r2SCAN predicts that Y2Zr2O7 (Fd-3m) has a max. phonon frequency of 791 cm⁻¹, an average phonon wavenumber of 326 cm⁻¹, a first-moment Debye temperature of 625 K, a largest gap in the phonon spectrum of 82 cm⁻¹, a ZPE of 60.6 meV atom⁻¹ and a specific heat capacity at constant volume cV (T = 298 K) of 0.461 J/(g K). r²SCAN+U gives hexagonal ScMnO₃ a max. phonon frequency of 763 cm⁻¹, an average phonon wavenumber of 376 cm⁻¹, a first-moment Debye temperature of 721 K, a largest gap in the phonon spectrum of 0 cm⁻¹, a ZPE of 69.9 meV atom⁻¹ and a specific heat capacity at constant volume cV (T = 298 K) of 0.634 J/(g K). r2SCAN predicts that Zn₂GeSiN₄ (I4̄2m) has a max. phonon frequency of 882 cm⁻¹, a highest longitudinal-optic mode frequency at the Brillouin zone centre of 882 cm⁻¹, an average phonon wavenumber of 456 cm⁻¹, a first-moment Debye temperature of 875 K, a largest gap in the phonon spectrum of 54 cm⁻¹ and a ZPE of 84.8 meV atom⁻¹. r²SCAN+rVV10 gives B1 SrTe a max. phonon frequency of 167 cm⁻¹, a highest longitudinal-optic mode frequency at the Brillouin zone centre of 167 cm⁻¹, an average phonon wavenumber of 98 cm⁻¹, a first-moment Debye temperature of 188 K, a largest gap in the phonon spectrum of 0 cm⁻¹ and a ZPE of 18.3 meV atom⁻¹. r²SCAN+rVV10 gives Ga₂InAs₃ (Cc) a max. phonon frequency of 279 cm⁻¹, a highest longitudinal-optic mode frequency at the Brillouin zone centre of 279 cm⁻¹, an average phonon wavenumber of 170 cm⁻¹, a first-moment Debye temperature of 326 K, a largest gap in the phonon spectrum of 0 cm⁻¹ and a ZPE of 31.6 meV atom⁻¹. r2SCAN gives Ag3AuTe2 (I4132) a max. phonon frequency of 183 cm⁻¹, a highest longitudinal-optic mode frequency at the Brillouin zone centre of 180 cm⁻¹, an average phonon wavenumber of 76 cm⁻¹, a first-moment Debye temperature of 147 K, a largest gap in the phonon spectrum of 35 cm⁻¹ and a ZPE of 14.2 meV atom⁻¹. r²SCAN+U predicts that Na4NiTeO6 (P-1) has a max. phonon frequency of 693 cm⁻¹, a highest longitudinal-optic mode frequency at the Brillouin zone centre of 693 cm⁻¹, an average phonon wavenumber of 334 cm⁻¹, a first-moment Debye temperature of 640 K, a largest gap in the phonon spectrum of 8 cm⁻¹ and a ZPE of 62.1 meV atom⁻¹. r²SCAN+rVV10 predicts that CaN₂H₁₄B₂ (Pbcn) has a max. phonon frequency of 3543 cm⁻¹, an average phonon wavenumber of 1198 cm⁻¹, a first-moment Debye temperature of 2299 K, a largest gap in the phonon spectrum of 952 cm⁻¹, a ZPE of 222.9 meV atom⁻¹ and a specific heat capacity at constant volume cV (T = 298 K) of 1.96 J/(g K). r2SCAN gives BaCF (C2/m) a max. phonon frequency of 1908 cm⁻¹, an average phonon wavenumber of 268 cm⁻¹, a first-moment Debye temperature of 514 K, a largest gap in the phonon spectrum of 1574 cm⁻¹, a ZPE of 49.8 meV atom⁻¹ and a specific heat capacity at constant volume cV (T = 298 K) of 0.393 J/(g K). r²SCAN+rVV10 predicts that GaMgAgSe₃ (Cm) has a max. phonon frequency of 333 cm⁻¹, a highest longitudinal-optic mode frequency at the Brillouin zone centre of 333 cm⁻¹, an average phonon wavenumber of 157 cm⁻¹, a first-moment Debye temperature of 302 K, a largest gap in the phonon spectrum of 11 cm⁻¹ and a ZPE of 29.2 meV atom⁻¹. r2SCAN predicts that AuO (C2/c) (remark: may be too low, without LO-TO splitting) has a max. phonon frequency of 646 cm⁻¹. r2SCAN gives Al₇GaO₁₂ (R3̄) a max. phonon frequency of 883 cm⁻¹, a highest longitudinal-optic mode frequency at the Brillouin zone centre of 883 cm⁻¹, an average phonon wavenumber of 486 cm⁻¹, a first-moment Debye temperature of 932 K, a largest gap in the phonon spectrum of 0 cm⁻¹ and a ZPE of 90.4 meV atom⁻¹. r²SCAN+rVV10 predicts that CuLaBaS₃ (Pnma) has a max. phonon frequency of 308 cm⁻¹, a highest longitudinal-optic mode frequency at the Brillouin zone centre of 308 cm⁻¹, an average phonon wavenumber of 164 cm⁻¹, a first-moment Debye temperature of 315 K, a largest gap in the phonon spectrum of 29 cm⁻¹ and a ZPE of 30.5 meV atom⁻¹. r2SCAN gives CuSbO₃F (P1̄) a max. phonon frequency of 856 cm⁻¹, a highest longitudinal-optic mode frequency at the Brillouin zone centre of 856 cm⁻¹, an average phonon wavenumber of 354 cm⁻¹, a first-moment Debye temperature of 679 K, a largest gap in the phonon spectrum of 41 cm⁻¹ and a ZPE of 65.8 meV atom⁻¹. r²SCAN+rVV10 gives Sn₂Cd₂Sb₃P (C2) (remark: may be too low, without LO-TO splitting) a max. phonon frequency of 315 cm⁻¹. r2SCAN gives AlCmO₃ (R3̄c) a max. phonon frequency of 763 cm⁻¹, an average phonon wavenumber of 374 cm⁻¹, a first-moment Debye temperature of 717 K, a largest gap in the phonon spectrum of 0 cm⁻¹, a ZPE of 69.5 meV atom⁻¹ and a specific heat capacity at constant volume cV (T = 298 K) of 0.288 J/(g K). r²SCAN+rVV10 gives brannerite-type V₂MgO₆ (C2/m) a max. phonon frequency of 1092 cm⁻¹, a highest longitudinal-optic mode frequency at the Brillouin zone centre of 1092 cm⁻¹, an average phonon wavenumber of 424 cm⁻¹, a first-moment Debye temperature of 814 K, a largest gap in the phonon spectrum of 117 cm⁻¹ and a ZPE of 78.9 meV atom⁻¹. r²SCAN+rVV10 gives Al₂BaSe₄ (Cccm) a max. phonon frequency of 443 cm⁻¹, an average phonon wavenumber of 182 cm⁻¹, a first-moment Debye temperature of 349 K, a largest gap in the phonon spectrum of 82 cm⁻¹, a ZPE of 33.8 meV atom⁻¹ and a specific heat capacity at constant volume cV (T = 298 K) of 0.316 J/(g K). r²SCAN+U gives cubic perovskite MnCsF₃ a max. phonon frequency of 434 cm⁻¹, a highest longitudinal-optic mode frequency at the Brillouin zone centre of 395 cm⁻¹, an average phonon wavenumber of 191 cm⁻¹, a first-moment Debye temperature of 366 K, a largest gap in the phonon spectrum of 42 cm⁻¹ and a ZPE of 35.5 meV atom⁻¹. r²SCAN+rVV10 gives AgAuCl4 (C2/c) a max. phonon frequency of 351 cm⁻¹, a highest longitudinal-optic mode frequency at the Brillouin zone centre of 351 cm⁻¹, an average phonon wavenumber of 155 cm⁻¹, a first-moment Debye temperature of 297 K, a largest gap in the phonon spectrum of 97 cm⁻¹ and a ZPE of 28.8 meV atom⁻¹. r2SCAN predicts that YAu3F12 (R-3c) has a max. phonon frequency of 673 cm⁻¹ and a highest longitudinal-optic mode frequency at the Brillouin zone centre of 661 cm⁻¹. r2SCAN gives CrMnCa₂N₄ (Pmmn) (remark: has imaginary modes; may be too low, without LO-TO splitting) a max. phonon frequency of 861 cm⁻¹. r2SCAN gives LiNd2HO3 (Immm) a max. phonon frequency of 1468 cm⁻¹, a highest longitudinal-optic mode frequency at the Brillouin zone centre of 1468 cm⁻¹, an average phonon wavenumber of 417 cm⁻¹, a first-moment Debye temperature of 800 K, a largest gap in the phonon spectrum of 369 cm⁻¹ and a ZPE of 77.6 meV atom⁻¹. r2SCAN gives A-site-ordered spinel Cr₄InCuSe₈ (remark: may be too low, without LO-TO splitting) a max. phonon frequency of 292 cm⁻¹.